{"compound": "BaLaNbO6Zn", "space_group": "P1", "system": "neutral vacant oxygen site (Va_{O}) (site 2 of 6), 40-atom supercell, elemental reference states", "method": "PBEsol", "defect formation energy [eV]": 5.17}
{"compound": "MnPRh", "space_group": "P-62m", "system": "phosphorus-site arsenic (As_{P}) (next to 3 Mn and 6 Rh), substituted fraction x = 1/9", "method": "r²SCAN", "a-axis length [Å]": 6.249, "lattice constant c [Å]": 3.609, "⟨dNN⟩ (dopant site, 9-fold coordination) [Å]": 2.527, "volumetric strain based on volume per atom [%]": 1.532}
{"compound": "AuCaLaSn", "space_group": "F-43m", "system": "neutral gold antisite on the calcium site (Au_{Ca}), 32-atom supercell, elemental reference states", "method": "r²SCAN+SOC", "defect formation energy [eV]": 1.44}
{"compound": "Zr2NiCu", "space_group": "P21/m", "system": "(010) surface, 8.3 Å film", "method": "HSE06", "calculated bandgap [eV]": 0.00}